rev-vdW-DF2 run on Cl loss from AlCl3* to give AlCl2* and Cl* on the Al-terminated (100) facet of RuAl already carrying 22.3 Ru adatoms per nm², 1.07 nm² cell (remark: the layer has a lower arrangement that the search missed; the barrier may be too high, as the path starts above the reactants' lowest state; the program warned about an electronic state; the layer is metastable) finished: r(Al···Cl) of the scissile bond in the transition structure = 2.88 Å, rigid-slab imaginary frequency at the first-order saddle point, given as a positive number = 77 cm^-1, net Bader charge of the adsorbate at the transition state = 0.11 e, zero-point energy contribution to the forward activation barrier = -0.01 eV
rev-vdW-DF2 run on AlCl3* → AlCl2* + Cl* step on Al-terminated D0₂₃-ZrAl3(110) finished: r(Al···Cl) of the scissile bond in the transition structure = 2.97 Å, rigid-slab imaginary frequency at the first-order saddle point, given as a positive number = 81 cm^-1, net Bader charge of the adsorbate at the transition state = -1.44 e, zero-point energy contribution to the forward activation barrier = -0.01 eV